DFT results

| Crystal | Theory | Remark | Result |
|---|---|---|---|
| orthorhombic perovskite GdGaO3(100)/cubic MgS(100) interface | r2SCAN+rVV10 with HSE06 band edges | 4f levels left out | valence-band offset (film minus the substrate) -1.98 eV; conduction-band offset (film minus the substrate) 0.00479 eV |
| film of orthorhombic RuP2(010) on rhombohedral Al2O3(01-12) | r2SCAN+rVV10 | - | interfacial work of separation 0.774 J/m²; shortest distance across the interface 1.62 Å; potential step due to the interface dipole 1.14 eV |
| film of tetragonal SrMoO4(001) on trigonal Si3N4(10-10) | r2SCAN+rVV10 | - | interfacial work of separation 1.45 J/m²; shortest distance across the interface 1.66 Å; potential step due to the interface dipole -1.38 eV |
| film of 3C-Ag(111) on emplectite BiCuS2(001), lattice match 3 | r2SCAN+rVV10 | this method failed a lab check: work of separation | interfacial work of separation 0.891 J/m² |